DFT results

monoclinic RbBiP₂S₆ in P2₁, #4 was studied in r2SCAN+rVV10, where its mean Bader basin volume (Rb) equals 27.1 Å³, its mean Bader basin volume (Bi) equals 22.0 Å³, its mean Bader basin volume (P) equals 10.9 Å³ and its mean Bader basin volume (S) equals 29.7 Å³. Hf4FeBi2 in I4/mcm was studied in r²SCAN, where its mean Bader basin volume (Hf) equals 17.2 Å³, its mean Bader basin volume (Fe) equals 18.0 Å³ and its mean Bader basin volume (Bi) equals 35.7 Å³. Within r2SCAN+rVV10, orthorhombic Ba₃InAs₃ in Pnma, #62 is found to have a mean Bader basin volume (Ba) of 29.4 Å³, a mean Bader basin volume (In) of 23.8 Å³ and a mean Bader basin volume (As) of 40.3 Å³. Within r2SCAN+rVV10, monoclinic La₃GeTe₂ in C2/c, #15 is found to have a mean Bader basin volume (La) of 24.5 Å³, a mean Bader basin volume (Ge) of 38.8 Å³ and a mean Bader basin volume (Te) of 42.4 Å³. Within r²SCAN, fcc Ir in Fm-3m is found to have a mean Bader basin volume (Ir) of 14.2 Å³. Within r²SCAN, hexagonal Ti₆SnBi₂ in P6̄2m, #189 is found to have a mean Bader basin volume (Ti) of 14.0 Å³, a mean Bader basin volume (Sn) of 29.2 Å³ and a mean Bader basin volume (Bi) of 32.7 Å³. Within r2SCAN+rVV10, rhombohedral KNpTeSe in R3m, #160 is found to have a mean Bader basin volume (K) of 22.6 Å³, a mean Bader basin volume (Np) of 23.3 Å³, a mean Bader basin volume (Te) of 48.0 Å³ and a mean Bader basin volume (Se) of 39.9 Å³. W2TeS3 in P-6m2 was studied in r2SCAN+rVV10, where its mean Bader basin volume (W) equals 13.7 Å³, its mean Bader basin volume (Te) equals 26.3 Å³ and its mean Bader basin volume (S) equals 21.6 Å³. Within r2SCAN+rVV10, Be2(BO3)(OH)·H2O in Cc is found to have a mean Bader basin volume (Be) of 1.3 Å³, a mean Bader basin volume (H) of 1.7 Å³, a mean Bader basin volume (B) of 1.7 Å³ and a mean Bader basin volume (O) of 15.6 Å³. La4Co2Cu in Cmcm was studied in r²SCAN, where its mean Bader basin volume (La) equals 26.7 Å³, its mean Bader basin volume (Co) equals 23.8 Å³ and its mean Bader basin volume (Cu) equals 29.6 Å³. monoclinic Ba₂InSbAs in P2₁/m, #11 was studied in r2SCAN+rVV10, where its mean Bader basin volume (Ba) equals 30.8 Å³, its mean Bader basin volume (In) equals 30.3 Å³, its mean Bader basin volume (Sb) equals 51.1 Å³ and its mean Bader basin volume (As) equals 38.8 Å³. Within r²SCAN, monoclinic LaMg₃Si₂ in C2/m, #12 is found to have a mean Bader basin volume (La) of 25.2 Å³, a mean Bader basin volume (Mg) of 7.7 Å³ and a mean Bader basin volume (Si) of 41.6 Å³. orthorhombic Y₆Ru₅Pd in Immm, #71 was studied in r²SCAN, where its mean Bader basin volume (Y) equals 14.5 Å³, its mean Bader basin volume (Ru) equals 25.2 Å³ and its mean Bader basin volume (Pd) equals 24.6 Å³. monoclinic TlBaPSe₄ in P2₁/m, #11 was studied in r2SCAN+rVV10, where its mean Bader basin volume (Tl) equals 31.7 Å³, its mean Bader basin volume (Ba) equals 27.0 Å³, its mean Bader basin volume (P) equals 14.5 Å³ and its mean Bader basin volume (Se) equals 33.5 Å³. Within r2SCAN+rVV10, triclinic C₁₀H₈N₂O₂S in P1̄, #2 is found to have a mean Bader basin volume (C) of 9.8 Å³, a mean Bader basin volume (H) of 6.4 Å³, a mean Bader basin volume (O) of 17.8 Å³, a mean Bader basin volume (N) of 14.2 Å³ and a mean Bader basin volume (S) of 15.8 Å³. rhombohedral Li₃CaCrN₃ in R3̄, #148 was studied in r²SCAN, where its mean Bader basin volume (Li) equals 3.0 Å³, its mean Bader basin volume (Ca) equals 12.4 Å³, its mean Bader basin volume (Cr) equals 10.0 Å³ and its mean Bader basin volume (N) equals 18.3 Å³. monoclinic Co₅PtSe₁₂ in C2/m, #12 was studied in r2SCAN+rVV10, where its mean Bader basin volume (Co) equals 10.1 Å³, its mean Bader basin volume (Pt) equals 17.3 Å³ and its mean Bader basin volume (Se) equals 22.4 Å³. Within r²SCAN, tetragonal Pd₃Ga₂ in I4/mmm, #139 is found to have a mean Bader basin volume (Pd) of 16.5 Å³ and a mean Bader basin volume (Ga) of 11.6 Å³. tetragonal Ca₂NiAuN in P4/mmm, #123 was studied in r²SCAN, where its mean Bader basin volume (Ca) equals 13.0 Å³, its mean Bader basin volume (Ni) equals 17.2 Å³, its mean Bader basin volume (Au) equals 32.5 Å³ and its mean Bader basin volume (N) equals 13.8 Å³. Within r²SCAN, monoclinic TaNiB in P2₁/m, #11 is found to have a mean Bader basin volume (Ta) of 12.0 Å³, a mean Bader basin volume (Ni) of 10.7 Å³ and a mean Bader basin volume (B) of 9.9 Å³. monoclinic RbAgCoCl₄ in P2₁/m, #11 was studied in r2SCAN+U+rVV10, where its mean Bader basin volume (Rb) equals 28.1 Å³, its mean Bader basin volume (Ag) equals 20.1 Å³, its mean Bader basin volume (Co) equals 12.0 Å³ and its mean Bader basin volume (Cl) equals 30.1 Å³. rhombohedral Au₂GaGe in R3m, #160 was studied in r²SCAN, where its mean Bader basin volume (Au) equals 23.2 Å³, its mean Bader basin volume (Ga) equals 14.3 Å³ and its mean Bader basin volume (Ge) equals 16.4 Å³. Within r2SCAN+rVV10, monoclinic Y₆PTe₅ in C2/m, #12 is found to have a mean Bader basin volume (Y) of 17.0 Å³, a mean Bader basin volume (P) of 32.4 Å³ and a mean Bader basin volume (Te) of 40.5 Å³. tetragonal CuAuGa in I4mm, #107 was studied in r²SCAN, where its mean Bader basin volume (Cu) equals 12.1 Å³, its mean Bader basin volume (Au) equals 19.8 Å³ and its mean Bader basin volume (Ga) equals 13.0 Å³.